Computed values

- Ga2ScAlO6 (gallium scandium aluminum oxide) in C2/m: HSE mean distance from the Ga site to its 5 nearest neighbours 1.983 Å